We ran DFT-HSE06 on the (1 1 0) AuMoTi2 surface in Fm-3m (film thickness 4.5 Å) (remark: doubtful: it includes the strain energy of another functional's geometry) and found that its E_surf is 2.04 J m-2.